Calculated properties

Q: What does PBEsol+D3(BJ) give for GaIn2P2Sb (P3m1)?
A: The density of states within about 0.2 eV of the Fermi energy is 0.096 states/eV per atom.

Task: estimate the DFT (r2SCAN) result for AuHfZn2 (F-43m).
Answer: lowest zone-centre optic mode frequency (negative when imaginary) 112.8 cm^-1

Q: What does r²SCAN+SOC give for NSc2Zr (Immm)?
A: The density of states within about 0.2 eV of the Fermi energy is 0.818 states/eV per atom and the mean magnitude of the group velocity on the Fermi surface is 2.862 10⁵ m/s.

Q: What does PBEsol+D3(BJ) give for Ca2MgSe3 (P-3m1)?
A: The average volume per atom is 22.9 Å3/atom.